Q: What does vdW-DF2 give for MgZrNi2 (space group Fm-3m) (under +1.5% shear between [001] and [110]) (remark: without LO-TO splitting)?
A: The top zone-centre optical mode is 293 cm^-1.

Q: What does vdW-DF3-opt2 give for CrB-type YSi (space group Cmcm)?
A: The DOS near E_F (about ±0.2 eV) is 0.528 states/eV per atom and the average electron speed at the Fermi level is 4.356 10⁵ m/s.